Computed values

## BiFe2Cl8 (C2/m)
r²SCAN+U+rVV10 results
hole effective mass m_h* at 4° from [001]: 2.8 m0
m_h* (4° from a*): 44 m0

## triclinic C20H40Ag2N2O6S8 (P-1, #2)
r²SCAN+rVV10 results
effective mass of holes in a direction inclined at 3° to [110]: 3.2 m0
effective mass of holes at 18° to the ab-plane normal: 7.4 m0
effective mass of holes in a direction inclined at 19° to [1−10]: 14 m0

## rhombohedral Fr2HfTe3O12 (R-3m, #166)
r²SCAN results
hole effective mass in the ab plane: 5.9 m0
hole mass parallel to the c-axis: 1.4 m0

## CdFe2Br8 (C2/m)
r²SCAN+U+rVV10 results
b-axis hole effective mass: 1.6 m0
effective mass of holes in a direction inclined at 20° to [101]: 9.2 m0
effective mass of holes in a direction inclined at 20° to [10−1]: 9.9 m0